Compound & Space group & Theory & Electron effective mass [m_0] \\
\hline
orthorhombic KLaZr₂O₆ & Amm2 & r2SCAN & 0.67 \\